Calculations on titanium rhodium platinum germanide (Ti2RhPtGe2) (P-6m2) with rev-vdW-DF2 yield a density of states N(E) averaged over approximately EF ± 0.2 eV of 0.657 states/eV per atom.
With r²SCAN+rVV10, we obtain for intermetallic Fe2Pd2Al (R-3m) (on the lattice of Fe2Co2Al) a density of states N(E) averaged over approximately EF ± 0.2 eV of 0.589 states/eV per atom, a near-EF spin polarization of -48.72 % and a maximum local spin moment of 2.735 μ_B.
With MS2, we obtain for FeSi (Pm-3m) (at 3 GPa) a density of states N(E) averaged over approximately EF ± 0.2 eV of 0.065 states/eV per atom.
Calculations on PdLiIn2 (Fm-3m) with r2SCAN meta-GGA yield a density of states N(E) averaged over approximately EF ± 0.2 eV of 0.248 states/eV per atom and an average electron speed at the Fermi level of 11.18 10⁵ m/s.
With MS-B86bl, we obtain for ZrHfSbP (R3m) a density of states N(E) averaged over approximately EF ± 0.2 eV of 0.120 states/eV per atom.
With DFT-LDA, we obtain for Mo2RhCu (P4/mmm) a density of states N(E) averaged over approximately EF ± 0.2 eV of 1.039 states/eV per atom and an average electron speed at the Fermi level of 3.584 10⁵ m/s.
With rVV10, we obtain for Pd6GeSi2 (P-62m) a density of states N(E) averaged over approximately EF ± 0.2 eV of 0.213 states/eV per atom.
Experiment gives unstrained Cu (Fm-3m) a plasma energy of 8.7 eV (Drude fit with constant interband permittivity). Calculations on Cu (Fm-3m) (+1.5% biaxial strain in the (110) plane, other dimensions held) with r2SCAN meta-GGA yield a density of states N(E) averaged over approximately EF ± 0.2 eV of 0.290 states/eV per atom, an average electron speed at the Fermi level of 11.33 10⁵ m/s, a Drude plasma energy ħω_p averaged over directions of 9.141 eV, an orientation-averaged ρλ product of 6.704 10⁻¹⁶ Ω m² and an average in-plane normal stress (+ tensile, − compressive) of 5.217 GPa.
With MS-B86bl, we obtain for Pt3Mg (Pm-3m) a density of states N(E) averaged over approximately EF ± 0.2 eV of 0.792 states/eV per atom and an average electron speed at the Fermi level of 4.810 10⁵ m/s.
With DFT (PBEsol), we obtain for vanadium chromium boride (VCr3B2) (Fmm2) (+1.6% uniaxial strain along [001], other dimensions held) a density of states N(E) averaged over approximately EF ± 0.2 eV of 0.832 states/eV per atom, a ΔE vs. the undeformed cell of 3.938 meV/atom and a uniaxial stress (tension positive) of 8.275 GPa.
Calculations on titanium palladium telluride (TiPdTe4) (P-3m1) with rSCAN (remark: doubtful: the average over energy may be far from the value at the Fermi level itself, and can even change the other way) yield a density of states N(E) averaged over approximately EF ± 0.2 eV of 0.499 states/eV per atom.
With vdW-DF-cx, we obtain for intermetallic Mg2LaCu2 (I4/mmm) a density of states N(E) averaged over approximately EF ± 0.2 eV of 0.667 states/eV per atom.
Calculations on intermetallic Zn3PtGa4 (P4/mmm) with HISS+SOC yield a density of states N(E) averaged over approximately EF ± 0.2 eV of 0.307 states/eV per atom.
Calculations on ScTa3 (P63/mmc) with DFT (PBEsol) yield a density of states N(E) averaged over approximately EF ± 0.2 eV of 1.192 states/eV per atom.
Calculations on yttrium cobalt nickel boride (YCoNiB2) (I-4m2) with DFT (PBEsol) yield a density of states N(E) averaged over approximately EF ± 0.2 eV of 0.475 states/eV per atom, a G_VRH of 114.0 GPa, a Young's modulus (Voigt–Reuss–Hill average) of 273.4 GPa, an elastic stiffness c11 of 338.4 GPa, an elastic stiffness c12 of 123.1 GPa and an elastic stiffness c13 of 94.18 GPa.
With DFT-LDA, we obtain for titanium tin selenide (TiSnSe4) (C2/m) (+2.4% biaxial strain in the (100) plane) a density of states N(E) averaged over approximately EF ± 0.2 eV of 0.434 states/eV per atom, a ΔE vs. the undeformed cell of 7.908 meV/atom and an average in-plane normal stress (+ tensile, − compressive) of 2.336 GPa.